Computed values

Formula & Symmetry & System & Theory & Remark & Result & expt. \\
\hline
trigonal PbGaSiH & P3m1, no. 156 & - & r2SCAN & doubtful: it relaxed to a cell whose proportions differ from the given one's by over 8% & volume 19.1 Å³ per atom & - \\
tetragonal GaAl2BN4 & I-42m, no. 121 & -0.8% biaxial strain parallel to (100) & PBEsol & - & electron effective mass 0.38 electron masses & - \\
zinc-blende ZnSe & F-43m, no. 216 & +1.6% biaxial strain parallel to (001) & PET-MAD-S 1.6 (machine-learned potential) & - & energy relative to the unstrained cell 2.990 meV/atom; mean in-plane stress, positive in tension 1.264 GPa & - \\
cubic ordered ScAs0.25P0.75 & Pm-3m, no. 221 & - & PET-OMAD-S (machine-learned potential) & - & bulk modulus 84 GPa & - \\
tetragonal rutile stannic oxide & - & - & PBE0 & - & calculated band gap 3.38 eV & band gap = 3.5 eV (approximate) \\
BNO4 & I-4 & - & PET-OMAD-S (machine-learned potential) & without LO-TO splitting & highest zone-center phonon 973 cm⁻¹ & - \\
orthorhombic Si2CSn & Fmm2, no. 42 & - & r2SCAN & - & calculated band gap 0.00 eV & - \\
LiScS2 & R-3m & - & PBEsol & without LO-TO splitting & highest zone-center phonon 366 cm⁻¹ & - \\
beta-strontium cyanamide & - & -1.6% biaxial strain parallel to (0001) & PET-OMAD-S (machine-learned potential) & - & mean lattice thermal conductivity at 300 K 10.28 W/(m K); lattice thermal conductivity across the c axis at 300 K 10.02 W/(m K); lattice thermal conductivity along the c axis at 300 K 10.79 W/(m K); mean lattice thermal conductivity at 300 K with a single isotope of each element 10.32 W/(m K) & - \\
cubic YCu & Pm-3m, no. 221 & - & PBEsol & - & volume 20.1 Å³ per atom & - \\
rhombohedral potassium bismuth sulfide & R-3m, no. 166 & cell parameters taken from TlBiS2 & r2SCAN & - & electron effective mass 0.27 electron masses & - \\
LuHg & Pm-3m & on the lattice of LuAu & PBE & - & density of states within about 0.2 eV of the Fermi level 0.713 states/eV per atom; mean Fermi velocity 5.025 10⁵ m/s & - \\